According to r2SCAN+rVV10, KPtH2Cl8 in P-1 has a volume of 23.2 A^3/atom.
At the r2SCAN+U level, Mg3Cr3O8 in R-3m, #166 shows a volume of 10.3 A^3/atom.
At the r²SCAN level, Mg2B in R-3m, #166 shows a volume of 15.8 A^3/atom.
According to r²SCAN, Ca2RhPd3Ga4 in P-4m2, #115 has a volume of 18.5 A^3/atom.